Task: estimate the r²SCAN+rVV10 result for Al2Se3TeZn [#1].
Answer: bulk modulus 44.0 GPa

Task: estimate the HSE06 result for AlO7RbSe2 [#166].
Answer: calculated minimum vertical gap between the valence and conduction bands 4.83 eV and calculated E_gap with SO coupling 4.78 eV

Q: What does r²SCAN give for the silver zinc aluminum selenide AgZn2AlSe4 [#121]?
A: The m*_DOS (electrons) is 0.15 mₑ, the effective DOS Nc (T = 300 K) is 1.4e+18 per cm³, the spacing of the two lowest CBs is 1.34 eV, the valence-band hole effective mass is 0.93 mₑ, the m*_DOS,h is 1.2 mₑ and the 300 K effective density of valence-band states NV is 3.1e+19 per cm³.

Task: estimate the HSE06 result for the yttrium bismuth selenide Y3BiSe2 [#164].
Answer: calculated energy band gap 0.00 eV

Task: estimate the r²SCAN result for Sr2MgIn3 [Cm].
Answer: 400–700 nm absorption cross section per volume of a sphere in water in the small-particle limit 15 μm²/μm³ and 700–1350 nm absorption cross section per volume of a sphere in water in the small-particle limit 4.2 μm²/μm³

Q: What does HSE06 give for the rubidium copper sulfide RbCuS [#62]?
A: The calculated minimum vertical gap between the valence and conduction bands is 2.95 eV and the calculated E_gap with SO coupling is 2.95 eV.

Task: estimate the HSE06 result for CrP2RbS4Se3 [#5].
Answer: calculated minimum vertical gap between the valence and conduction bands 2.89 eV

Task: estimate the r²SCAN+rVV10 result for C11H14N4O9Zn [P-1].
Answer: E above hull 144 meV atom⁻¹, atomization energy per atom 4.83 eV atom⁻¹ and crystallographic density Dx 1.85 g/cc